{"compound": "single Cu adatom at an A-type step on Cu(111) with Si in every other edge site", "method": "RPBE", "remark": "the same calculation in r2SCAN+rVV10 missed its lab check on barriers; the added element's arrangement is assumed", "upper-terrace surface diffusion activation energy, hop mechanism [eV]": 0.083, "energy barrier for hops parallel to the step, at its lower edge [eV]": 0.377, "step-descent barrier by hopping, from the upper step edge [eV]": 0.161, "additional step-edge barrier for hopping down, taken as descent saddle energy minus terrace saddle energy [eV]": 0.092, "Eex for descent of the step (from the upper edge) [eV]": 0.173, "ES barrier for descent by exchange, E_saddle(step) − E_saddle(terrace) [eV]": 0.104}